- cubic CuRh2Zr (Fm-3m): DFT-r2SCAN lattice constant a 6.216 Å